- InPd2AgNi (#8): DFT (r2SCAN) magnetization M 0.25 μ_B/atom
- FeBaSi3 (#107), (1 0 0) slab, 6.4 Å film: HISS magnetization M 0.53 μ_B/atom